Simulation summary

Q: What does HSE06 give for Tl₃U₂TiSe₆ [C2/m]?
A: The calculated E_gap is 0.29 eV.

Q: What does HSE06 give for RbNp₂F₁₁ [Ibam]?
A: The calculated E_gap is 3.66 eV.

Q: What does r2SCAN give for Ca₃Ce₂TiAs₆ [C2/m]?
A: The calculated E_gap is 0.44 eV.

Task: estimate the r²SCAN+rVV10 result for C₁₃H₁₀N₂O₄ [P-1].
Answer: calculated E_gap 2.42 eV

Q: What does r2SCAN give for Ag₂Zn₂Ga [P4/mbm]?
A: The calculated E_gap is 0.00 eV.

Q: What does r²SCAN+U give for Cs₂VH₄F₁₀ [P2₁/c]?
A: The calculated E_gap is 1.61 eV.

Q: What does r2SCAN give for Hf3Pd2Ga4 [C2/m]?
A: The calculated E_gap is 0.00 eV.

Task: estimate the HSE06 result for SrCu₂SiS₄ [I222].
Answer: calculated E_gap 1.90 eV
In experiments on SrCu2SiS4 (trigonal), the band gap is 3.4 eV.

Q: What does HSE06 give for RhTaO₄ [Cmmm]?
A: The calculated E_gap is 1.21 eV.

Task: estimate the r2SCAN result for TaVMn2 [Pmma].
Answer: calculated E_gap 0.00 eV

Q: What does r2SCAN give for SrLa3MgAlO8 [Amm2]?
A: The calculated E_gap is 3.20 eV.

Task: estimate the r2SCAN result for NaLiNb₂O₄ [P-3m1].
Answer: calculated E_gap 1.81 eV

Task: estimate the r2SCAN result for BaAg₂SnGe [I4mm].
Answer: calculated E_gap 0.00 eV

Task: estimate the r²SCAN+rVV10 result for Fr₂Pt₃S₄ [Fmmm].
Answer: calculated E_gap 1.81 eV

Q: What does r2SCAN give for Pd5CuAl4 [P4/mmm]?
A: The calculated E_gap is 0.00 eV.

Q: What does HSE06 give for Np2H4S [R-3m]?
A: The calculated E_gap is 1.94 eV.

Task: estimate the HSE06 result for Sr2Cu2CoAlO7 [Ima2].
Answer: calculated E_gap 3.31 eV

Q: What does HSE06 give for Li₂MnAsO₆ [C2]?
A: The calculated E_gap is 0.32 eV.

Q: What does HSE06 give for Cs₂Pt₃Po₄ [Fmmm]?
A: The calculated E_gap is 1.05 eV.

Q: What does r2SCAN give for La₃Ga₄Al₇ [C2/m]?
A: The calculated E_gap is 0.00 eV.

Task: estimate the r2SCAN result for SrMnPoO6 [P312].
Answer: calculated E_gap 1.76 eV

Q: What does HSE06 give for CdHCl [P2₁/c]?
A: The calculated E_gap is 2.48 eV.

Q: What does HSE06 give for C₇H₁₂ClO₆P [P-1]?
A: The calculated E_gap is 5.30 eV.

Q: What does HSE06 give for K₄Pa₃UN₈ [R-3m]?
A: The calculated E_gap is 3.06 eV.

Q: What does HSE06 give for Na₂BaCeCl₈ [P2/m]?
A: The calculated E_gap is 1.55 eV.

Task: estimate the r2SCAN result for AgSbOSe [P4/nmm].
Answer: calculated E_gap 0.34 eV

Task: estimate the r2SCAN result for La₂MgPd₂ [P4/mbm].
Answer: calculated E_gap 0.00 eV

Q: What does HSE06 give for La₄NiFe₃O₁₂ [P-1]?
A: The calculated E_gap is 0.00 eV.

Task: estimate the r2SCAN result for HfPd2Au6 [C2/m].
Answer: calculated E_gap 0.00 eV

Q: What does HSE06 give for Na₂CuP₄O₁₂ [C2/c]?
A: The calculated E_gap is 4.69 eV.

Q: What does r2SCAN give for K₃Na₂IrO₆ [C2/m]?
A: The calculated E_gap is 0.00 eV.

Q: What does HSE06 give for Na3NbSe4 [P-43m]?
A: The calculated E_gap is 3.23 eV.